Simulation summary

At the r2SCAN level, BaNiCuP2 (space group I-4m2) shows a P 3p electron count per atom (filled states) of 4.3 and a DOS-weighted average of E − EF over occupied P 3p states of -3.55 eV.

At the r²SCAN+rVV10 level, rhombohedral MgIn₁₂Bi₆ (space group R3̄m, rhombohedral) shows an unscreened plasma frequency of 4.27 eV, an RMS Fermi velocity of 6.30 ×10⁵ m/s, a bulk resistivity × electron mean free path of 18.9 ×10⁻¹⁶ Ω m², a lowest Drude plasma frequency of 3.89 eV, a maximum Drude plasma frequency of 4.45 eV and an electrical resistivity times electron mean free path (ρ·λ) for transport along the best axis of 17.6 ×10⁻¹⁶ Ω m².

According to r2SCAN, orthorhombic Y₂ScAl₂ (space group Immm, orthorhombic) has a μ_Y of 0.16 μ_B, a μ_Sc of 0.16 μ_B and a μ_Al of -0.05 μ_B.

At the r²SCAN+rVV10 level, monoclinic RbNbOBr₄ (space group C2, monoclinic) shows a mean Bader atomic volume of rubidium of 26.6 Å³, a mean Bader atomic volume of niobium of 11.3 Å³, a mean Bader atomic volume of oxygen of 15.2 Å³ and a mean Bader atomic volume of bromine of 35.8 Å³.

According to r²SCAN+rVV10, tetragonal Li₂InGaTe₄ (space group I4̄, tetragonal) has a cell volume per atom of 31.1 Å^3/atom.

At the r2SCAN level, tetragonal Ca₃Zn₂Ga (space group P4/mmm, tetragonal) shows an unscreened plasma frequency of 5.65 eV, an RMS Fermi velocity of 7.75 ×10⁵ m/s, a bulk resistivity × electron mean free path of 12.6 ×10⁻¹⁶ Ω m², a lowest Drude plasma frequency of 5.01 eV, a maximum Drude plasma frequency of 5.94 eV and an electrical resistivity times electron mean free path (ρ·λ) for transport along the best axis of 11.1 ×10⁻¹⁶ Ω m².

According to r2SCAN, Rb3RuO3 (space group Cmcm) has a shortest Ru–O bond length of 1.81 angstrom and a shortest Rb–O bond length of 2.80 angstrom.

At the r²SCAN+rVV10 level, C10H14O3 (space group P21) shows an electron effective mass m* of 12.00 m₀.

According to r2SCAN, Ta5Co4P4 (space group I4/m) has a Ta 5d electron count per atom (filled states) of 4.2, a DOS-weighted average of E − EF over occupied Ta 5d states of -3.39 eV, a Co 3d electron count per atom (filled states) of 7.9, a DOS-weighted average of E − EF over occupied Co 3d states of -2.30 eV, a P 3p electron count per atom (filled states) of 3.6 and a DOS-weighted average of E − EF over occupied P 3p states of -5.94 eV.

According to r2SCAN, monoclinic Zn₂Ti₃O₈ (space group C2/m, monoclinic) has an electron effective mass along b of 1.1 m₀, a me* at 23° from the ab-plane normal of 1.5 m₀ and an effective mass mn* for electrons 23° away from the a axis of 4.7 m₀.

At the r2SCAN level, Y2RhPd (space group P4/mmm) shows an incompressibility of 106 GPa.

According to r2SCAN, tetragonal Mg₃Au₁₃ (space group P4mm, tetragonal) has a cell volume per atom of 17.3 Å^3/atom.